Relaxed structures from a DFT study of these cases:
- an O vacancy with added NH near the interface of HfO2/SiO2 on Si(001) (model 2)
- an O vacancy near the interface of HfO2/SiO2 on Si(001) (model 2)

They can include metastable forms and reference structures, such as a clean host or a free molecule. Learned potentials proposed many of the starting structures, and made any amorphous part.

A periodic cell (H5Hf33NO129Si122, charge +1, net moment 1 μB), relaxed in r2SCAN:
290
Lattice="10.8885 0 0 0 10.8885 0 -0.2638 -0.329 39.0348" pbc="T T T"
O 7.962 7.992 0.183
O 2.756 8.075 0.236
O 2.676 2.58 0.339
Si 9.033 9.185 0.522
Si 7.365 1.637 0.602
Si 1.666 6.897 0.554
Si 6.845 6.886 0.641
Si 1.581 1.429 0.706
Si 8.986 3.449 0.68
Si 3.86 9.198 0.699
Si 3.753 3.723 0.768
Si 10.791 8.031 1.703
Si 5.477 2.532 1.827
Si 10.779 2.544 1.931
Si 8.039 5.243 1.875
Si 2.628 5.324 2.046
Si 2.686 10.733 2.008
Si 8.106 10.771 2.014
Si 5.378 8.043 2.052
Si 9.475 6.645 3.16
Si 1.232 9.347 3.229
Si 4.105 1.213 3.276
Si 6.708 3.927 3.292
Si 1.219 3.95 3.311
Si 9.529 1.16 3.362
Si 4.034 6.64 3.375
Si 6.714 9.442 3.364
Si 2.679 2.583 4.605
Si 8.109 2.565 4.639
Si 10.773 5.325 4.648
Si 2.615 8.021 4.639
Si 8.13 8.009 4.596
Si 5.38 5.262 4.703
Si -0.031 10.686 4.699
Si 5.364 10.766 4.732
Si 1.344 1.202 5.989
Si 6.754 1.232 6.037
Si 4.003 3.92 6.038
Si 9.444 3.942 6.008
Si 1.276 6.656 6.006
Si 6.766 6.656 5.989
Si 9.463 9.343 6.024
Si 3.979 9.377 6.02
Si -0.04 2.571 7.332
Si 5.375 8.007 7.347
Si 5.392 2.58 7.403
Si 2.64 5.303 7.375
Si 8.098 5.302 7.379
Si 10.823 7.997 7.396
Si 2.657 10.744 7.4
Si 8.099 10.726 7.373
Si 4.035 1.205 8.742
Si 9.48 1.214 8.693
Si 1.294 3.93 8.726
Si 9.455 6.644 8.749
Si 4.013 6.663 8.731
Si 1.296 9.366 8.744
Si 6.73 9.357 8.723
Si 6.751 3.958 8.757
Si 2.682 2.588 10.082
Si 8.156 2.588 10.08
Si 5.369 5.313 10.108
Si 10.809 5.274 10.096
Si 2.674 8.031 10.124
Si 8.087 8.004 10.107
Si 5.384 10.716 10.092
Si 10.79 10.717 10.07
Si 1.292 1.192 11.353
Si 6.78 1.205 11.376
Si 1.278 6.637 11.433
Si 4.042 3.94 11.47
Si 9.508 3.919 11.513
Si 6.726 6.662 11.486
Si 4.042 9.391 11.509
Si 9.42 9.385 11.466
Si 2.615 -0.092 12.777
Si 8.092 -0.088 12.824
Si 0.041 2.51 12.81
Si 5.478 2.549 12.757
Si 2.634 5.298 12.806
Si -0.077 8.028 12.798
Si 8.026 5.233 12.851
Si 5.407 8.029 12.903
Si 3.999 1.307 14.074
Si 9.569 6.481 14.071
Si 1.291 9.396 14.13
Si 9.498 1.239 14.155
Si 1.437 3.808 14.196
Si 3.987 6.648 14.181
Si 6.775 3.808 14.277
Si 6.658 9.571 14.254
Si 5.006 4.912 15.348
H 8.674 7.266 15.264
Si 3.423 3.145 15.445
Si 10.642 4.866 15.413
Si 2.833 8.252 15.475
Si 4.92 10.645 15.549
Si 10.67 10.589 15.457
Si 8.452 2.724 15.678
Si 8.14 8.747 15.83
O 3.951 9.374 15.867
O 9.545 9.497 16.029
N 9.489 3.928 16.085
O 0.767 5.652 16.388
H 0.431 0.313 16.644
H 5.312 5.252 16.767
O 2.154 7.784 16.873
O 5.09 0.479 17.001
O 7.99 1.802 16.951
O 3.757 2.737 17.018
O 7.427 8.541 17.258
Si 1.245 6.622 17.539
Si 4.641 1.74 17.949
O -0.065 7.281 18.209
Si 7.576 1.534 18.503
O 2.137 5.701 18.533
O 6.061 2.177 18.628
O 7.49 -0.091 18.688
Si 7.539 9.197 18.765
O 3.583 1.492 19.17
O 3.936 7.426 19.155
O 8.917 8.671 19.407
O 4.181 9.97 19.439
O 8.642 2.129 19.558
Si 10.322 7.885 19.624
O 6.34 8.541 19.647
Si 3.067 6.19 19.755
Si 4.749 8.558 19.966
Si 3.621 0.333 20.273
O 4.15 5.135 20.282
O 0.596 8.742 20.275
O 10.479 3.844 20.599
O 9.908 6.609 20.594
Si 9.65 2.446 20.83
O 6.757 5.799 20.806
O 2.199 -0.112 20.96
O 10.714 1.178 20.993
O 2.013 6.567 20.953
Si 5.392 5.109 21.326
O 4.555 0.696 21.525
O 4.22 8.407 21.503
O 5.555 3.562 21.716
O 6.958 10.473 21.744
Hf 8.23 6.693 21.767
Hf 1.924 8.52 21.776
Si 0.986 0.559 21.932
Hf 0.243 5.27 21.875
O 8.769 2.476 22.199
O 9.085 8.638 22.235
Si 5.677 0.232 22.553
O 6.807 7.969 22.694
Si 7.697 9.368 22.69
O 0.631 10.027 22.69
O 5.052 5.774 22.827
O 1.639 1.588 22.944
O 9.192 5.447 22.874
O 0.547 7.374 23.006
O -0.001 3.726 23.09
O 2.034 5.043 23.168
O 6.089 1.501 23.483
O 2.894 8.216 23.585
Hf 5.398 3.518 23.656
Hf 4.901 7.725 23.675
O 5.391 10.001 23.726
Hf 9.117 3.344 23.952
Hf 1.622 3.199 24.148
Hf 10.337 8.889 24.076
O 8.17 10.088 24.061
O 3.674 2.768 24.331
O 7.194 3.996 24.297
Hf 1.94 6.578 24.518
O 8.926 7.745 25.016
Hf 6.695 0.374 25.248
O -0.123 2.425 25.232
O 3.805 6.538 25.205
O 8.265 1.863 25.285
O 6.135 7.5 25.325
O 0.625 5.239 25.379
O 0.083 10.277 25.436
O 0.633 7.847 25.654
O 5.203 4.334 25.879
O 9.087 4.485 25.946
O 5.83 1.922 26.168
O 2.054 3.366 26.164
Hf 9.946 6.347 26.151
Hf 9.806 0.841 26.301
Hf 3.905 2.671 26.443
Hf 7.166 3.583 26.416
Hf 7.461 8.545 26.515
O 5.721 10.005 26.469
O 8.219 10.467 26.551
Hf 5.154 6.247 26.779
Hf 0.226 3.719 27.047
O 3.296 0.875 27.202
Hf 1.217 9.453 27.18
O 3.09 8.709 27.299
O 6.84 5.218 27.547
O 8.932 7.534 27.524
O 9.722 2.334 27.697
O 0.046 0.054 27.902
O -0.167 5.565 27.892
O 6.21 7.742 27.891
Hf 4.509 10.053 28.159
O 7.238 2.78 28.319
O 3.85 3.366 28.35
O 3.8 6.091 28.253
O 1.111 2.69 28.532
O 0.741 8.059 28.519
O 6.455 10.051 29.116
Hf 2.821 1.705 29.16
O 2.351 10.217 29.189
Hf 9.915 7.119 29.321
Hf 2.715 7.599 29.251
O 4.631 0.816 29.379
Hf 10.471 1.373 29.455
Hf 7.158 4.472 29.54
O 8.597 0.707 29.618
Hf 6.601 1.246 29.569
O 4.401 8.555 29.685
O 8.867 5.426 29.759
Hf 6.35 8.061 29.95
Hf 4.094 4.646 30.011
O 5.886 5.969 30.009
O 8.496 8.363 30.122
O 5.658 3.146 30.278
O 1.411 1.228 30.524
O 2.681 5.942 30.518
O 2.894 3.153 30.831
O 10.479 10.401 30.791
O 10.452 2.84 31.044
O -0.172 6.433 31.023
O 1.852 8.195 31.058
Hf 1.611 10.165 31.182
Hf 8.501 10.265 31.229
O 7.837 3.799 31.393
O 7.019 1.083 31.505
Hf 9.685 4.709 31.583
O 6.731 9.201 31.692
Hf 1.348 2.693 32.028
O 3.361 10.404 32.052
O 4.918 4.675 32.157
Hf 1.552 6.51 32.248
Hf 6.148 2.83 32.33
O 0.797 4.567 32.494
O 5.414 7.364 32.551
O 1.093 0.702 32.917
O 4.731 1.564 32.947
Si 4.745 5.97 33.144
Si 6.165 8.697 33.133
O 8.852 10.314 33.204
Si 4.177 0.102 33.304
O 9.004 5.391 33.295
O 3.188 6.251 33.362
O 0.58 7.608 33.582
O 5.244 9.853 33.783
O 6.61 3.32 34.182
O 7.393 8.405 34.161
Si 1.646 0.893 34.423
O 1.58 2.593 34.379
O 5.616 5.754 34.482
O 3.127 0.31 34.569
Si 8.544 9.514 34.573
Si 9.25 5.151 34.858
O 10.19 3.811 35.011
Si 0.041 7.646 35.084
Si 6.421 4.542 35.191
O 9.903 8.896 35.226
Si 0.806 3.56 35.514
O 10.062 6.357 35.535
O 0.724 0.386 35.64
O 1.65 4.894 35.738
O 7.886 4.998 35.705
O 7.899 10.398 35.796
O 1.344 7.553 36.092
O 5.507 4.247 36.497
Si 1.945 6.171 36.706
O 0.743 2.665 36.865
O 3.562 6.191 36.903
Si 0.221 1.133 36.991
O 9.509 1.101 37.107
Si 8.344 -0.017 37.264
Si 4.695 5.193 37.512
O 7.11 0.669 38.098
O 1.173 5.879 38.128
O 8.991 9.652 38.149
O 0.847 0.453 38.316
H 9.105 3.519 38.336
O 5.762 6.073 38.362
O 3.937 4.137 38.455
H 4.227 9.462 38.528

A periodic cell (H5Hf33NO129Si122, charge +2), relaxed in r2SCAN:
290
Lattice="10.8885 0 0 0 10.8885 0 -0.2638 -0.329 39.0348" pbc="T T T"
O 7.962 7.999 0.194
O 2.754 8.086 0.241
O 2.678 2.586 0.349
Si 1.669 6.902 0.534
Si 9.033 9.194 0.507
Si 7.37 1.646 0.58
Si 6.841 6.89 0.627
Si 1.581 1.432 0.692
Si 8.992 3.461 0.659
Si 3.862 9.21 0.681
Si 3.754 3.733 0.757
Si 10.793 8.038 1.704
Si 5.483 2.536 1.826
Si 10.778 2.556 1.925
Si 8.042 5.248 1.87
Si 2.627 5.335 2.045
Si 5.376 8.053 2.046
Si 2.69 10.739 2.005
Si 8.107 10.784 2.011
Si 9.475 6.652 3.151
Si 1.232 9.357 3.221
Si 4.107 1.22 3.267
Si 6.71 3.936 3.286
Si 1.22 3.958 3.302
Si 9.529 1.173 3.354
Si 4.034 6.652 3.367
Si 6.717 9.449 3.351
Si 2.68 2.59 4.606
Si 8.109 2.576 4.643
Si 10.774 5.335 4.647
Si 2.615 8.033 4.641
Si 8.131 8.015 4.596
Si 5.381 5.271 4.701
Si -0.032 10.696 4.697
Si 5.368 10.775 4.73
Si 1.342 1.211 5.986
Si 6.754 1.24 6.035
Si 4.004 3.93 6.034
Si 9.446 3.952 6.005
Si 1.275 6.665 6.002
Si 6.765 6.665 5.986
Si 3.981 9.387 6.015
Si 9.463 9.352 6.019
Si -0.04 2.58 7.335
Si 5.391 2.59 7.406
Si 2.641 5.312 7.378
Si 8.099 5.312 7.381
Si 5.376 8.016 7.35
Si 10.822 8.007 7.399
Si 8.1 10.733 7.376
Si 2.658 10.754 7.401
Si 4.034 1.214 8.742
Si 9.479 1.224 8.691
Si 1.294 3.941 8.726
Si 4.013 6.674 8.73
Si 1.298 9.375 8.743
Si 6.729 9.367 8.723
Si 6.753 3.967 8.755
Si 9.454 6.654 8.751
Si 2.682 2.598 10.088
Si 8.155 2.596 10.084
Si 5.372 5.324 10.111
Si 10.81 5.285 10.103
Si 2.673 8.039 10.13
Si 8.085 8.014 10.114
Si 5.382 10.726 10.097
Si 10.792 10.729 10.076
Si 1.293 1.202 11.357
Si 6.778 1.215 11.378
Si 1.279 6.649 11.439
Si 9.506 3.928 11.513
Si 4.045 3.951 11.468
Si 6.723 6.673 11.491
Si 4.041 9.4 11.511
Si 9.421 9.396 11.468
Si 2.614 -0.081 12.788
Si 8.089 -0.079 12.83
Si 0.039 2.52 12.822
Si 5.478 2.56 12.765
Si 2.639 5.308 12.812
Si -0.076 8.04 12.806
Si 8.028 5.242 12.857
Si 5.403 8.039 12.915
Si 3.998 1.319 14.078
Si 9.563 6.498 14.075
Si 1.287 9.41 14.136
Si 9.498 1.244 14.156
Si 1.452 3.808 14.196
Si 3.985 6.657 14.191
Si 6.775 3.825 14.279
Si 6.654 9.582 14.258
H 8.679 7.275 15.255
Si 5.012 4.928 15.367
Si 10.654 4.882 15.413
Si 3.432 3.157 15.467
Si 2.824 8.262 15.494
Si 10.667 10.602 15.474
Si 4.915 10.657 15.564
Si 8.448 2.728 15.693
Si 8.133 8.764 15.845
O 3.947 9.384 15.858
O 9.541 9.507 16.029
N 9.5 3.93 16.054
O 0.782 5.675 16.369
H 0.427 0.329 16.659
H 5.326 5.271 16.781
O 2.138 7.804 16.884
O 5.083 0.492 17.005
O 7.986 1.813 16.958
O 3.762 2.746 17.029
O 7.415 8.543 17.259
Si 1.242 6.626 17.554
Si 4.639 1.745 17.972
O -0.079 7.259 18.213
Si 7.576 1.534 18.519
O 2.15 5.698 18.519
O 6.063 2.182 18.634
O 7.481 -0.091 18.675
Si 7.535 9.197 18.777
O 3.93 7.431 19.143
O 3.576 1.494 19.178
O 8.924 8.68 19.39
O 4.186 9.977 19.429
O 8.65 2.125 19.558
Si 10.314 7.875 19.634
O 6.334 8.537 19.644
Si 3.073 6.189 19.754
Si 4.741 8.56 19.963
Si 3.616 0.327 20.28
O 4.164 5.139 20.269
O 0.599 8.729 20.264
O 10.477 3.846 20.59
O 9.893 6.604 20.6
Si 9.654 2.449 20.84
O 6.767 5.789 20.813
O 2.012 6.557 20.945
O 2.194 -0.12 20.954
O 10.716 1.179 20.998
Si 5.396 5.107 21.33
O 4.554 0.69 21.526
O 4.209 8.409 21.495
O 5.547 3.558 21.716
O 6.953 10.461 21.735
Hf 8.229 6.677 21.796
Hf 1.919 8.511 21.781
Si 0.985 0.552 21.936
Hf 0.246 5.26 21.885
O 8.761 2.479 22.197
O 9.081 8.627 22.224
Si 5.677 0.222 22.552
O 6.805 7.963 22.698
Si 7.697 9.361 22.685
O 0.626 10.016 22.684
O 5.051 5.777 22.823
O 1.649 1.571 22.949
O 9.208 5.434 22.895
O 0.546 7.366 23.001
O 0.006 3.696 23.074
O 2.031 5.036 23.166
O 6.095 1.492 23.478
O 2.893 8.207 23.583
Hf 5.402 3.501 23.658
Hf 4.901 7.719 23.683
O 5.392 9.992 23.725
Hf 9.124 3.338 23.956
O 8.179 10.087 24.049
Hf 1.626 3.189 24.148
Hf 10.332 8.884 24.079
O 3.676 2.757 24.329
O 7.197 3.988 24.294
Hf 1.938 6.571 24.521
O 8.922 7.738 25.011
Hf 6.701 0.366 25.247
O -0.12 2.418 25.232
O 3.803 6.531 25.206
O 8.268 1.856 25.283
O 6.134 7.49 25.328
O 0.619 5.23 25.369
O 0.085 10.27 25.433
O 0.63 7.839 25.651
O 5.205 4.325 25.875
O 9.086 4.475 25.947
Hf 9.943 6.338 26.147
O 5.831 1.915 26.159
O 2.058 3.365 26.162
Hf 9.808 0.833 26.299
Hf 3.905 2.661 26.443
Hf 7.166 3.575 26.416
Hf 7.458 8.536 26.52
O 5.725 9.998 26.468
O 8.222 10.456 26.544
Hf 5.152 6.235 26.78
Hf 0.228 3.712 27.046
O 3.297 0.866 27.2
Hf 1.219 9.445 27.181
O 3.091 8.698 27.299
O 6.838 5.209 27.548
O 8.931 7.524 27.522
O 9.722 2.327 27.695
O 0.046 0.046 27.901
O -0.165 5.559 27.887
O 6.205 7.732 27.892
Hf 4.51 10.042 28.157
O 7.236 2.77 28.318
O 3.853 3.355 28.349
O 3.799 6.079 28.256
O 1.113 2.681 28.529
O 0.742 8.05 28.519
O 6.458 10.04 29.116
Hf 2.821 1.695 29.157
O 2.351 10.208 29.187
Hf 9.916 7.107 29.317
Hf 2.715 7.588 29.251
O 4.631 0.804 29.378
Hf 10.47 1.366 29.45
Hf 7.158 4.463 29.54
O 8.596 0.699 29.615
Hf 6.6 1.237 29.567
O 4.401 8.546 29.687
O 8.869 5.413 29.756
Hf 6.349 8.049 29.948
Hf 4.094 4.636 30.01
O 5.886 5.959 30.011
O 8.496 8.352 30.119
O 5.658 3.137 30.281
O 1.409 1.22 30.52
O 2.682 5.933 30.522
O 2.894 3.144 30.828
O 10.478 10.39 30.788
O 10.452 2.837 31.037
O -0.173 6.424 31.024
O 1.851 8.185 31.059
Hf 1.61 10.155 31.175
Hf 8.501 10.25 31.216
O 7.835 3.794 31.397
O 7.016 1.074 31.504
Hf 9.682 4.701 31.582
O 6.73 9.187 31.694
Hf 1.347 2.687 32.02
O 3.357 10.399 32.054
O 4.916 4.665 32.162
Hf 1.552 6.5 32.243
Hf 6.148 2.818 32.328
O 0.793 4.558 32.501
O 5.406 7.354 32.563
O 1.088 0.698 32.915
O 4.729 1.558 32.957
Si 4.737 5.958 33.148
Si 6.159 8.688 33.133
O 8.856 10.302 33.197
Si 4.175 0.095 33.304
O 9.005 5.385 33.3
O 3.18 6.237 33.373
O 0.576 7.601 33.58
O 5.241 9.846 33.786
O 6.618 3.307 34.185
O 7.387 8.399 34.167
Si 1.645 0.884 34.417
O 1.582 2.584 34.384
O 5.606 5.741 34.492
O 3.122 0.297 34.572
Si 8.542 9.506 34.559
Si 9.251 5.146 34.86
O 10.189 3.804 35.025
Si 0.034 7.642 35.077
Si 6.426 4.532 35.185
O 9.895 8.888 35.232
Si 0.81 3.554 35.508
O 10.065 6.349 35.544
O 0.717 0.382 35.637
O 1.657 4.886 35.738
O 7.887 4.994 35.711
O 7.902 10.404 35.784
O 1.34 7.554 36.091
O 5.516 4.238 36.503
Si 1.946 6.171 36.685
O 0.75 2.665 36.87
O 3.562 6.196 36.901
Si 0.222 1.136 36.98
O 9.51 1.109 37.121
Si 8.345 -0.011 37.244
Si 4.699 5.196 37.492
O 7.109 0.668 38.091
O 1.179 5.879 38.121
O 8.987 9.658 38.143
O 0.847 0.453 38.314
H 9.115 3.543 38.321
O 5.759 6.081 38.355
O 3.942 4.151 38.457
H 4.228 9.472 38.51

A periodic cell (H5Hf33NO129Si122), relaxed in r2SCAN:
290
Lattice="10.8885 0 0 0 10.8885 0 -0.2638 -0.329 39.0348" pbc="T T T"
O 7.961 7.986 0.172
O 2.756 8.064 0.228
O 2.674 2.574 0.329
Si 9.032 9.177 0.532
Si 7.361 1.629 0.615
Si 1.664 6.891 0.568
Si 1.581 1.424 0.716
Si 8.982 3.438 0.693
Si 6.847 6.881 0.651
Si 3.857 9.188 0.71
Si 3.751 3.713 0.774
Si 10.789 8.024 1.704
Si 5.473 2.527 1.828
Si 10.779 2.533 1.935
Si 8.038 5.237 1.879
Si 2.628 5.314 2.046
Si 2.684 10.726 2.011
Si 8.105 10.761 2.017
Si 5.379 8.033 2.055
Si 9.474 6.638 3.167
Si 1.231 9.337 3.235
Si 4.104 1.205 3.283
Si 1.217 3.942 3.318
Si 6.707 3.919 3.297
Si 9.53 1.149 3.367
Si 4.034 6.63 3.38
Si 6.712 9.435 3.372
Si 2.677 2.576 4.606
Si 8.108 2.555 4.638
Si 10.772 5.316 4.649
Si 2.616 8.011 4.639
Si 8.129 8.002 4.597
Si 5.379 5.253 4.705
Si -0.032 10.677 4.702
Si 5.361 10.757 4.734
Si 1.344 1.194 5.993
Si 6.754 1.223 6.04
Si 4.002 3.91 6.043
Si 9.442 3.932 6.011
Si 1.275 6.646 6.008
Si 6.765 6.647 5.992
Si 9.462 9.334 6.03
Si 3.977 9.367 6.025
Si -0.042 2.562 7.33
Si 5.374 7.997 7.346
Si 5.393 2.57 7.401
Si 2.639 5.293 7.374
Si 8.096 5.291 7.378
Si 10.824 7.986 7.393
Si 2.657 10.735 7.4
Si 8.098 10.718 7.372
Si 4.036 1.197 8.745
Si 9.48 1.205 8.695
Si 1.294 3.918 8.727
Si 9.455 6.633 8.749
Si 4.013 6.652 8.733
Si 6.73 9.347 8.725
Si 1.293 9.356 8.745
Si 6.749 3.948 8.761
Si 2.682 2.577 10.078
Si 8.157 2.582 10.079
Si 5.366 5.301 10.107
Si 10.806 5.262 10.092
Si 2.674 8.021 10.12
Si 8.088 7.992 10.102
Si 5.386 10.707 10.089
Si 10.789 10.705 10.064
Si 1.288 1.181 11.35
Si 6.782 1.197 11.377
Si 1.276 6.625 11.429
Si 4.036 3.929 11.473
Si 9.51 3.91 11.518
Si 6.73 6.646 11.485
Si 4.043 9.382 11.507
Si 9.418 9.375 11.465
Si 2.615 -0.104 12.765
Si 8.098 -0.094 12.82
Si 0.043 2.496 12.8
Si 5.478 2.542 12.751
Si 2.625 5.286 12.803
Si -0.083 8.014 12.789
Si 8.023 5.223 12.852
Si 5.411 8.018 12.891
Si 4.001 1.294 14.069
Si 9.584 6.456 14.073
Si 1.293 9.377 14.121
Si 9.496 1.238 14.161
Si 1.413 3.809 14.202
Si 3.989 6.637 14.168
Si 6.665 9.559 14.25
Si 6.778 3.785 14.284
Si 4.999 4.894 15.326
H 8.666 7.252 15.284
Si 3.411 3.131 15.42
Si 10.623 4.838 15.43
Si 10.673 10.575 15.437
Si 2.843 8.241 15.452
Si 4.925 10.632 15.532
Si 8.464 2.726 15.672
Si 8.15 8.724 15.815
O 3.954 9.365 15.868
O 9.549 9.484 16.027
N 9.471 3.932 16.145
O 0.753 5.627 16.41
H 0.44 0.291 16.628
H 5.289 5.233 16.75
O 7.992 1.784 16.944
O 2.177 7.76 16.86
O 5.096 0.462 16.996
O 3.754 2.727 17.005
O 7.438 8.537 17.258
Si 1.25 6.618 17.522
Si 4.643 1.732 17.922
O -0.044 7.31 18.201
Si 7.575 1.531 18.485
O 2.123 5.704 18.549
O 6.058 2.167 18.624
O 7.501 -0.093 18.706
Si 7.544 9.196 18.752
O 3.588 1.487 19.158
O 3.946 7.417 19.167
O 8.91 8.657 19.426
O 4.178 9.96 19.448
O 8.633 2.132 19.559
Si 10.334 7.895 19.609
O 6.348 8.543 19.652
Si 3.063 6.189 19.755
Si 4.759 8.553 19.967
Si 3.627 0.338 20.263
O 4.133 5.126 20.295
O 0.594 8.755 20.286
O 10.487 3.835 20.609
O 9.93 6.613 20.582
Si 9.647 2.438 20.817
O 6.745 5.808 20.793
O 2.208 -0.107 20.965
O 10.714 1.17 20.983
O 2.017 6.577 20.963
Si 5.389 5.109 21.318
O 4.559 0.702 21.521
O 4.233 8.404 21.51
O 5.567 3.564 21.714
Hf 8.23 6.713 21.723
Hf 1.932 8.529 21.768
O 6.966 10.486 21.754
Si 0.988 0.564 21.924
Hf 0.24 5.279 21.858
O 8.783 2.468 22.202
O 9.09 8.651 22.244
Si 5.677 0.242 22.551
O 6.81 7.974 22.685
Si 7.696 9.373 22.694
O 0.639 10.036 22.697
O 9.17 5.462 22.84
O 5.055 5.769 22.826
O 1.626 1.608 22.934
O 0.55 7.381 23.01
O -0.011 3.765 23.113
O 2.04 5.047 23.169
O 6.082 1.511 23.488
O 2.897 8.223 23.585
Hf 5.393 3.536 23.651
Hf 4.903 7.731 23.662
O 5.388 10.01 23.725
Hf 9.108 3.348 23.944
Hf 1.617 3.209 24.146
Hf 10.343 8.891 24.068
O 8.156 10.082 24.077
O 3.674 2.779 24.331
O 7.19 4.003 24.3
Hf 1.944 6.583 24.512
O 8.933 7.748 25.018
Hf 6.688 0.38 25.248
O -0.128 2.429 25.23
O 3.81 6.544 25.201
O 8.262 1.869 25.286
O 6.138 7.508 25.319
O 0.637 5.249 25.391
O 0.079 10.281 25.435
O 0.639 7.855 25.657
O 5.203 4.34 25.883
O 9.09 4.493 25.945
O 5.83 1.926 26.18
O 2.05 3.361 26.164
Hf 9.952 6.354 26.153
Hf 9.803 0.846 26.299
Hf 3.905 2.679 26.441
Hf 7.167 3.588 26.415
Hf 7.469 8.553 26.504
O 5.717 10.01 26.467
O 8.215 10.478 26.559
Hf 5.159 6.257 26.773
Hf 0.225 3.723 27.046
O 3.297 0.883 27.202
Hf 1.214 9.456 27.173
O 3.088 8.72 27.297
O 6.843 5.224 27.544
O 8.937 7.544 27.523
O 9.722 2.338 27.697
O 0.048 0.059 27.901
O -0.169 5.568 27.897
O 6.22 7.749 27.886
O 3.804 6.102 28.248
Hf 4.507 10.065 28.157
O 7.244 2.788 28.32
O 3.846 3.376 28.348
O 1.11 2.697 28.535
O 0.743 8.066 28.519
O 6.453 10.061 29.113
Hf 2.821 1.713 29.16
Hf 2.716 7.607 29.248
O 2.357 10.229 29.194
Hf 9.916 7.128 29.321
O 4.634 0.828 29.378
Hf 10.473 1.377 29.456
Hf 7.159 4.481 29.538
O 8.6 0.713 29.618
Hf 6.605 1.255 29.567
O 4.404 8.562 29.68
O 8.864 5.439 29.762
Hf 6.355 8.072 29.943
Hf 4.094 4.654 30.009
O 5.886 5.979 30.004
O 8.499 8.374 30.121
O 5.66 3.155 30.274
O 1.414 1.236 30.526
O 2.68 5.949 30.511
O 2.896 3.16 30.831
O 10.482 10.409 30.792
O 10.452 2.843 31.048
O -0.17 6.442 31.021
O 1.855 8.203 31.057
Hf 1.615 10.172 31.185
Hf 8.503 10.275 31.236
O 7.84 3.803 31.387
O 7.023 1.091 31.504
Hf 9.687 4.716 31.582
O 6.733 9.21 31.688
Hf 1.35 2.699 32.032
O 3.367 10.406 32.05
O 4.922 4.684 32.151
Hf 1.554 6.517 32.248
Hf 6.149 2.84 32.329
O 0.8 4.575 32.488
O 5.418 7.373 32.545
O 1.1 0.705 32.917
O 4.734 1.57 32.937
Si 4.751 5.978 33.141
Si 6.17 8.704 33.131
O 8.851 10.322 33.208
Si 4.182 0.109 33.302
O 9.003 5.395 33.29
O 3.194 6.258 33.353
O 0.586 7.611 33.582
O 5.25 9.862 33.779
O 6.607 3.329 34.178
O 7.4 8.407 34.154
Si 1.65 0.899 34.427
O 1.579 2.599 34.374
O 5.625 5.763 34.474
O 3.134 0.32 34.565
Si 8.546 9.519 34.58
Si 9.251 5.154 34.855
O 10.191 3.816 34.999
Si 0.047 7.649 35.087
Si 6.418 4.548 35.194
O 9.911 8.901 35.219
Si 0.805 3.565 35.518
O 10.059 6.363 35.527
O 0.733 0.389 35.64
O 1.645 4.9 35.737
O 7.887 5 35.699
O 7.896 10.391 35.803
O 1.348 7.551 36.091
O 5.499 4.251 36.489
Si 1.945 6.17 36.72
O 0.738 2.665 36.859
O 3.564 6.185 36.901
Si 0.221 1.129 36.997
O 9.509 1.092 37.091
Si 8.343 -0.023 37.277
Si 4.694 5.188 37.525
O 7.111 0.668 38.099
O 1.167 5.876 38.13
O 8.994 9.645 38.151
O 0.848 0.45 38.316
H 9.098 3.499 38.344
O 3.932 4.125 38.45
O 5.766 6.064 38.363
H 4.225 9.452 38.538
